Calculations on InAsTe3 [P21/m] with r2SCAN+rVV10 yield an elongation of the equilibrium shape of 1.09, a flatness of the equilibrium shape of 2.04, a share of the equilibrium shape on its main form of face of 43 %, a mean surface energy of the equilibrium shape of 0.277 J/m², a formation energy of a 5 nm particle of -0.118 eV per atom and a sphericity of the equilibrium shape of 0.84.